Simulation summary

The band of the Si-O stretch of OH bonded to Si (the higher in wavenumber of 2 such; one mode per cell) at the reacting site before the step O-H* + O-HfI3* → (O)2HfI2* + HI (earlier: HfI4 binds at O-H and loses I as HI) on amorphous SiO2 with 4.1 OH per nm² (1.5 nm² cell) was studied in r2SCAN+rVV10 (remark: one small patch, and a learned potential made the glass), where its average length of the bonds undergoing the stretching vibration equals 1.591 Å, its longitudinal Cartesian force constant between the bonded atoms equals 32.4 eV/Å² and its share of the assigned vibration in the band equals 70 %.
Within r2SCAN+rVV10, the band of the symmetric C-H stretch of CH3 bonded to three Mo (one mode per cell) at the reacting site after the step AlMe3 → AlMe2* + Me* on Mo(110) with no preadsorbed species (A_cell = 1.1 nm²) (remark: the product may have lower forms) is found to have an average length of the bonds undergoing the stretching vibration of 1.119 Å and a longitudinal Cartesian force constant between the bonded atoms of 24.0 eV/Å².
Within r2SCAN+rVV10, the band of the antisymmetric C-H stretch of CH3 bonded to Si (3 modes per cell) at the reacting site after the step SiMe3* → SiMe2* + Me* (earlier: SiMe3(NMe2) dissociates at its bond to NMe2) on Ru(0001) with no preadsorbed species (A_cell = 1.0 nm²) (remark: the product may have lower forms) is found to have an average length of the bonds undergoing the stretching vibration of 1.094 Å and a longitudinal Cartesian force constant between the bonded atoms of 30.1 eV/Å².
Within PBEsol, the band of the antisymmetric Si-C stretch of C bonded to four Si (mixed with the rock of SiH3 bonded to Si; rock of SiH2 bonded to C and Si; the lower in wavenumber of 2 such; one mode per cell) at the reacting site after the step Si2H6(g) → Si2H5* + H* (at the two atoms of one dimer (bare Si and bare C)) on clean Si(001)-2×1 (2.4 nm² cell) (remark: the product may have lower forms) is found to have an average length of the bonds undergoing the stretching vibration of 1.944 Å.
Within PBEsol, the band of the symmetric Ga-C stretch of CH3 bonded to Ga (one mode per cell) at the reacting site before the step O-GaMe2* + H2O → O-GaMe(OH)* + CH4 (earlier: GaMe3 binds at O-H and loses Me as CH4) on amorphous InGaZnO4 with 6.9 OH per nm² (1.2 nm² cell) (remark: one small patch, and a learned potential made the glass) is found to have an average length of the bonds undergoing the stretching vibration of 1.951 Å.
The band of the antisymmetric C-H stretch of CH3 bonded to Mg and Si (mixed with the antisymmetric C-H stretch of CH3 bonded to Si; 2 modes per cell) at the reacting site after the step SiMe3(NMe2) → SiMe3* + NMe2* on bare MgO(100) (1.4 nm² cell) was studied in rev-vdW-DF2 (remark: the product may have lower forms), where its average length of the bonds undergoing the stretching vibration equals 1.105 Å.
Within r2SCAN+rVV10, the band of the antisymmetric C-H stretch of CH2 bonded to C and Ga (mixed with the antisymmetric C-H stretch of CH3 bonded to C; one mode per cell) at the reacting site after the step O-H* + GaEt3 → O-GaEt2* + C2H6 on hydroxylated monoclinic HfO2(-111), with 2.3 terminal OH and 2.3 bridging OH per nm² (1.3 nm² cell) (remark: the product may have lower forms) is found to have an average length of the bonds undergoing the stretching vibration of 1.096 Å and a longitudinal Cartesian force constant between the bonded atoms of 29.2 eV/Å².
Within r2SCAN+rVV10, the band of the O-H stretch of weakly hydrogen-bonded OH bonded to Al (the lower in wavenumber of 2 such; 6 modes per cell) on AlN(0001) with 0.75 ML OH and 0.25 ML H₂O on the top-layer Al atoms (A_cell = 1.0 nm²) (remark: the slab has an unscreened polarization field) is found to have an average length of the bonds undergoing the stretching vibration of 0.967 Å and a d(H···O) of 2.37 Å.